Q: What does LDA (VWN) give for LuOH [F-43m]?
A: The calculated minimum vertical band gap is 3.853 eV.

Q: What does SCAN give for Sc$_{5}$AlN$_{6}$ [P4/mmm]?
A: The calculated minimum vertical band gap is 0.463 eV.